formula, space group, case, theory, remark, conduction band minimum below the vacuum level [eV]
ordered GaTe0.5Se0.5, P3m1, "two-dimensional structure, 1 ML", DFT (LDA), doubtful, 4.2
cubic silver oxide, Pn-3m, "(111) surface plane, t_film = 8.2 Å", DFT-PBEsol, -, 4.6
H2ZnO2, P-3m1, "two-dimensional structure, 3L", revPBE+D3(BJ), -, 0.9
Ga2Al2SiO8, C2/m, "(001) surface plane, t_film = 15.0 Å", DFT-PBE, -, 5.0